VNiGa in P6_3/mmc, No. 194 | r²SCAN | log moment slope with log volume 1.95 | hydrostatic bulk modulus 154 GPa